{"formula": "monoclinic ordered Ba0.125Ca0.875Pb2", "sg": "Pm", "xc": "PBEsol", "remark": "doubtful: the cell and its end members may not have kept one structure", "BaPb2–CaPb2 mixing energy (Pnma endmembers as reference) [meV per atom]": 9.180}